Simulation summary

formula & case & theory & remark & Arrhenius E$_{a}$ of the reaction from the adsorbed state at 250 °C [eV] & log10 of the rate constant from the adsorbed state in s⁻¹ at 250 °C & decadic logarithm of the reverse reaction rate constant, k in s⁻¹, at 250 °C & log10 of the reaction probability per surface collision at 250 °C \\
\hline
amorphous HfO$_{2}$ surface with an OH density of 6.7 nm⁻² & reaction O-H* + Ru(acac)3 → O-Ru(acac)2* + Hacac (Ru(acac)3 = tris(acetylacetonato)ruthenium), surface cell area 2.39 nm², p = 10 Pa & transition-state theory on optB88-vdW//r2SCAN+rVV10 & r2SCAN+rVV10 missed its lab check on sticking probabilities; one patch of a glass that a learned potential made & 1.31 & 0.1 & 7.1 & -5.5 \\